Simulation summary

According to r2SCAN meta-GGA, BaSrEuBiO$_{6}$ (P$\bar{1}$) has an opposite-spin valence band edge below the VBM of 0.90 eV and an opposite-spin conduction band edge above the CBM of 1.40 eV.